DFT results

DFT (PBEsol) gives a (10-10)-oriented film of Ga3Zn6Sr2 (about 13 Å thick (on the ordered crystal's own axes), with Tl for the outermost Ga) a DOS within ~0.2 eV of EF of 0.375 states/eV per atom.
DFT (PBEsol) predicts that the (001) surface plane of monoclinic V2Ta2C3 in #12 (14.9 Å film) has a DOS within ~0.2 eV of EF of 0.546 states/eV per atom.
DFT (PBEsol) gives the (100) surface plane of tetragonal Fe2USi2 in #139 (7.8 Å film) (remark: doubtful) a DOS within ~0.2 eV of EF of 1.285 states/eV per atom, a spin polarization ratio near the Fermi energy of 55.25 % and a maximum local spin moment of 1.615 Bohr magnetons.
DFT (r2SCAN) predicts that the (10-10) surface plane of hexagonal SnCdYb in #189 (19.4 Å film) (remark: doubtful) has a DOS within ~0.2 eV of EF of 3.106 states/eV per atom.
DFT (r2SCAN) gives orthorhombic AuBa3 in #63 a DOS within ~0.2 eV of EF of 1.230 states/eV per atom.
SG4 predicts that the (100) surface plane of orthorhombic PdTi5 in #65 (8.7 Å film) has a DOS within ~0.2 eV of EF of 1.581 states/eV per atom.
DFT (LDA) predicts that a (100)-oriented film of ZrPdSb2 (about 8 Å thick (on the ordered crystal's own axes), with Sn for the outermost Sb) has a DOS within ~0.2 eV of EF of 0.695 states/eV per atom.
WC gives cubic Bi2SnHg in #225 (remark: doubtful) a DOS within ~0.2 eV of EF of 0.654 states/eV per atom and a mean carrier speed at the Fermi energy of 8.206 10⁵ m/s.
DFT (r2SCAN) predicts that the (11-20) surface of Ni2AgCuIn2 in P3m1 (8.7 Å film) has a DOS within ~0.2 eV of EF of 0.566 states/eV per atom.
DFT (r2SCAN) predicts that the (100) surface plane of monoclinic Ni5Ta in #12 (15.2 Å film) has a DOS within ~0.2 eV of EF of 0.875 states/eV per atom.
r2SCAN+D3(BJ)-ATM predicts that the (11-20) surface of VMoN2 in P-6m2 (8.4 Å film) has a DOS within ~0.2 eV of EF of 0.415 states/eV per atom.
r2SCAN+SOC predicts that rutile tungsten dioxide (remark: doubtful) has a DOS within ~0.2 eV of EF of 0.241 states/eV per atom.
DFT (PBEsol) predicts that the (10-11) surface plane of rhombohedral Zn2Au2Pd in #166 (10.8 Å film) has a DOS within ~0.2 eV of EF of 0.202 states/eV per atom.
HSE12s predicts that the (10-10) surface plane of hexagonal Nb3Ti3Ge2Si in #189 (11.8 Å film) has a DOS within ~0.2 eV of EF of 0.540 states/eV per atom.
r2SCAN+D3(BJ) gives tetragonal BiCa in #123 a DOS within ~0.2 eV of EF of 0.335 states/eV per atom and a mean carrier speed at the Fermi energy of 11.61 10⁵ m/s.
DFT (r2SCAN) gives a sheet of VSnS2Se2 in Pm (1 layer) a DOS within ~0.2 eV of EF of 0.317 states/eV per atom, a spin polarization ratio near the Fermi energy of 60.43 % and a maximum local spin moment of 1.305 Bohr magnetons.